[SevenNet-l3i5+D3(BJ) (machine-learned potential)] In6Se5S (space group Cm): polycrystalline shear modulus in the Voigt-Reuss-Hill approximation = 12.58 GPa, modulus of elasticity (Hill average) = 31.60 GPa, Poisson's ratio (Voigt–Reuss–Hill average) = 0.256
[MACE-MPA-0 (machine-learned potential)] In4AsPO10 (space group P1): polycrystalline shear modulus in the Voigt-Reuss-Hill approximation = 42.44 GPa, modulus of elasticity (Hill average) = 109.1 GPa, Γ-point frequency of the computational cell's topmost phonon branch = 975.9 cm-1, excess enthalpy over a mechanical mixture of P-1 In2PO5 and P-1 In2AsO5 = 1.407 meV atom⁻¹, Poisson's ratio (Voigt–Reuss–Hill average) = 0.285, polycrystalline longitudinal elastic wave velocity vl = 5.043 km s⁻¹
[PET-OMAD-S (machine-learned potential)] Mg3ZnSe4 (space group P-43m): polycrystalline shear modulus in the Voigt-Reuss-Hill approximation = 15.58 GPa, modulus of elasticity (Hill average) = 42.29 GPa, Γ-point frequency of the computational cell's topmost phonon branch = 297.4 cm-1, excess enthalpy over a mechanical mixture of F-43m ZnSe and F-43m MgSe = 10.87 meV atom⁻¹, Poisson's ratio (Voigt–Reuss–Hill average) = 0.357, polycrystalline longitudinal elastic wave velocity vl = 4.329 km s⁻¹
[MACE-MPA-0 (machine-learned potential)] Sn3PbGe4Si4 (space group Cm): polycrystalline shear modulus in the Voigt-Reuss-Hill approximation = 23.23 GPa, modulus of elasticity (Hill average) = 61.55 GPa, Γ-point frequency of the computational cell's topmost phonon branch = 356.3 cm-1, excess enthalpy over a mechanical mixture of Cm SnGeSi and Cm PbGeSi = 4.055 meV atom⁻¹, Poisson's ratio (Voigt–Reuss–Hill average) = 0.325, polycrystalline longitudinal elastic wave velocity vl = 4.197 km s⁻¹
[PET-OMAD-S (machine-learned potential)] AgTe2Se (space group I4/mmm): polycrystalline shear modulus in the Voigt-Reuss-Hill approximation = 21.51 GPa, modulus of elasticity (Hill average) = 57.88 GPa, Γ-point frequency of the computational cell's topmost phonon branch = 146.7 cm-1, Poisson's ratio (Voigt–Reuss–Hill average) = 0.345, polycrystalline longitudinal elastic wave velocity vl = 3.523 km s⁻¹, transverse elastic wave velocity in the polycrystal = 1.712 km s⁻¹
[PET-MAD-S 1.6 (machine-learned potential)] BaCaMg8Y2 (space group P3m1): polycrystalline shear modulus in the Voigt-Reuss-Hill approximation = 20.18 GPa, modulus of elasticity (Hill average) = 49.56 GPa, Γ-point frequency of the computational cell's topmost phonon branch = 285.9 cm-1, excess enthalpy over a mechanical mixture of P-6m2 CaMg4Y and P-6m2 BaMg4Y = 0.722 meV atom⁻¹
[SevenNet-l3i5 (machine-learned potential)] KRb3Hg2O4 (space group Amm2): polycrystalline shear modulus in the Voigt-Reuss-Hill approximation = 10.85 GPa, modulus of elasticity (Hill average) = 27.91 GPa, Γ-point frequency of the computational cell's topmost phonon branch = 604.4 cm-1
[SevenNet-l3i5 (machine-learned potential)] InAlGa2O6 (space group R3): polycrystalline shear modulus in the Voigt-Reuss-Hill approximation = 81.24 GPa, modulus of elasticity (Hill average) = 212.9 GPa, elastic stiffness constant C11 = 332.4 GPa, elastic stiffness constant C12 = 153.6 GPa, elastic stiffness constant C13 = 107.3 GPa, elastic stiffness constant C33 = 294.0 GPa
[PET-OMat-S (machine-learned potential)] ordered Si0.5Ge0.5C7 (space group Imm2): polycrystalline shear modulus in the Voigt-Reuss-Hill approximation = 279.3 GPa, modulus of elasticity (Hill average) = 643.6 GPa, Γ-point frequency of the computational cell's topmost phonon branch = 1189 cm-1, excess enthalpy over a mechanical mixture of Amm2 SiC7 and Amm2 GeC7 = 1.364 meV atom⁻¹
[PET-MAD-S 1.6+D3(BJ) (machine-learned potential)] ordered InSe0.5S0.5 (space group R3m): polycrystalline shear modulus in the Voigt-Reuss-Hill approximation = 16.65 GPa, modulus of elasticity (Hill average) = 42.51 GPa, elastic stiffness constant C11 = 75.41 GPa, elastic stiffness constant C12 = 26.77 GPa, elastic stiffness constant C13 = 14.10 GPa, elastic stiffness constant C33 = 41.19 GPa
[EAM (force field)] NiCu2Al (space group P3m1): polycrystalline shear modulus in the Voigt-Reuss-Hill approximation = 27.76 GPa, modulus of elasticity (Hill average) = 73.88 GPa, elastic stiffness constant C11 = 105.6 GPa, elastic stiffness constant C12 = 61.36 GPa, elastic stiffness constant C13 = 41.79 GPa, elastic stiffness constant C33 = 157.6 GPa
[GFN1-xTB (tight binding)] luzonite Al0.25Ga0.75As: polycrystalline shear modulus in the Voigt-Reuss-Hill approximation = 25.04 GPa, modulus of elasticity (Hill average) = 65.47 GPa, excess enthalpy over a mechanical mixture of F-43m GaAs and F-43m AlAs = -22.59 meV atom⁻¹, Poisson's ratio (Voigt–Reuss–Hill average) = 0.307, Vickers hardness predicted by an empirical model = 3.781 GPa, polycrystalline longitudinal elastic wave velocity vl = 4.347 km s⁻¹